At the rev-vdW-DF2 level, trigonal Ti$_{2}$ZrS$_{3}$Se$_{3}$ (P3m1) (+4.5% strain applied along the [1-100] axis) shows a mean transverse strain of -0.931 %. At the LDA level, hexagonal DyY (P-6m2) (+0.8% strain applied along the [0001] axis) shows a mean transverse strain of -0.168 %.